Computed values

Within r2SCAN+D3(BJ), C24H15F6O8AsS8 (P-1, #2) is found to have a volume of 11 Å³/atom.